Computed values

Formula & Symmetry & System & Method & Remark & Result \\
\hline
reaction SnHCl$_{2}$(g) → SnHCl(g) + Cl(g) & - & - & B2GP-PLYP-D3(BJ)//ωB97X-D3(BJ) & not checked against measurements & bond dissociation energy at 0 K 2.37 eV \\
monoclinic HfO$_{2}$ & P2$_{1}$/c & rhodium at an interstitial site, charge -1, atom: Hf with 7 O at 2.10 to 2.30 Å and 1 Rh at 2.71 Å, 2.7 Å from the defect & HSE06 ΔSCF on r2SCAN geometries & such values missed their lab check, which had only other elements; the frozen core may make Hf's shifts 10 to 20% too large & Hf 4f XPS chemical shift relative to the defect-free host -0.87 eV \\
Si$_{2}$Ti & Cmcm & random distribution of interstitial oxygen, mean over directions with stationary atoms, 6.1 defects for every 100 sites of the host lattice & PBEsol + Kubo-Greenwood & not checked against measurements & electrical resistivity in the T → 0 limit 142 μΩ-cm; specific residual resistivity of the defects ρ$_{0}$/c 23 μΩ cm per % of sites \\
gas-phase oxidative addition of H$_{2}$O to NiCl$_{2}$ to form NiH(OH)Cl$_{2}$ & - & - & ωB97X-D3(BJ) & spin-contaminated; a species has a lower, rearranged form & S(products) − S(reactants) at 298 K and 1 bar -126.5 J/(mol K); ZPE contribution to the enthalpy of reaction -3.2 kJ mol⁻¹ \\
amorphous InGaZnO$_{4}$ cooled from the melt at 270 K/ps & - & 96 O atoms, pristine, quenched model 8 & r2SCAN with semicore states & such values missed their lab check; a learned potential made the glass & mean absolute ¹⁷O NQCC (C_Q) over all O nuclei 3.78 MHz; ⟨abs(C_Q)⟩ of ¹⁷O over the 53 sites with 3 metal–O bonds each 4.62 MHz; ⟨abs(C_Q)⟩ of ¹⁷O over the 42 sites with 4 metal–O bonds each 2.73 MHz \\
O vacancy in the vicinity of the a-InGaZnO$_{4}$/a-SiO$_{2}$ interface (model no. 2) & - & 1.8 Å into the amorphous SiO2 from interface 1, total charge 0, reaction: Si-Si + HCl → Si-Cl + H-Si & r2SCAN + transition-state theory with a kT/h prefactor & one path at one site in one model; may include a change elsewhere in the stack; not checked against measurements & order of magnitude, log10(k/s⁻¹), of the forward rate with zero-point vibrational energy correction at 125 °C 9.6; order of magnitude, log10(k/s⁻¹), of the forward rate with zero-point vibrational energy correction at 400 °C 11.2; log10 k_−1 (k_−1 in s⁻¹, reverse step, ZPE-corrected) at 125 °C -30.9; log10 k_−1 (k_−1 in s⁻¹, reverse step, ZPE-corrected) at 400 °C -12.8 \\
Rh & Fm-3m & free-standing 1.14 nm thick (100) film, 6 atomic layers, 300 K, current along [001] & RPBE on rescaled r2SCAN geometries & not checked against measurements & ballistic conductance normalised to width 27.5 G₀/nm; ballistic conductance normalised to cross-sectional area 1.84 ×10¹⁵ S/m²; ballistic conductance per unit area relative to bulk 0.791; conductivity relative to bulk at the same constant relaxation time 0.618 \\
amorphous SiO2 with 4.1 OH per nm² & - & reaction Mo(CO)6 → Mo(CO)5* + CO at a full inhibitor layer of butyl(dimethylamino)dimethylsilane (bound by SiMe2(nBu)(NMe2) + H* → SiC6H15* + C2H7N; 2.1 per nm²), 1.45 nm² cell & HSE06-D3(BJ)//r2SCAN+rVV10 & not checked against measurements; one patch of a glass that a learned potential made; the slab has a lower form & TS energy relative to separated reactants 1.18 eV; surface reaction barrier starting from the adsorbed state 1.69 eV; transition-state destabilization by the inhibitor (positive if raised), inhibited minus uninhibited surface at their respective best sites 0.93 eV; reaction energy before product desorption, relative to the separated reactants 0.87 eV; overall energy change of reaction from isolated reactants to isolated products 0.90 eV \\
bare Cu(100) surface & - & ordered monolayer of the thiol C10H5F17S (R-SH → RS* + ½ H2, R = 1H,1H,2H,2H-perfluorodecyl), surface density 3.16 molecules per nm², 1 in each cell & BEEF-vdW on rev-vdW-DF2 geometries & this kind of calculation missed its lab check; without the metal adatoms that real thiolates bind; such changes were mostly too negative & change in work function after coating (Δφ) 0.33 eV \\
amorphous In-Ga-Zn oxide (In:Ga:Zn = 3:1:1) & - & Ga atom (bonded to 4 O at 1.82 to 1.87 Å), defect-free, quenched sample 3 & r2SCAN & such values missed their lab check; a learned potential made the glass & C_Q (e²qQ/h) of ⁷¹Ga -11.5 MHz; η$_{Q}$ 0.55 \\
rutile O$_{2}$Ti & P4$_{2}$/mnm & titanium-site chromium & DD-RSH-CAM & a charge may not be stable; this method missed its lab check & max. stable charge state q 2 e \\
aqueous conversion of [VO(H2O2)(O2)(H2O)3]⁺ (distorted pentagonal bipyramidal, singlet, ligand bound by 2 O and 1 OH, protonated at O and coordinated O) to [VO(H2O2)(O2)(H2O)2]⁺ (pentagonal pyramidal, singlet, ligand bound by 2 O and 1 OH, protonated at O and coordinated O) & - & balanced by liquid water; ligand, in any protonation state: peroxide & LC-ωPBE-D3(BJ)/SMD//B3LYP-D4 with no outer waters & not checked against measurements & standard free energy change ΔG° at 25 °C 5.3 kJ mol⁻¹ \\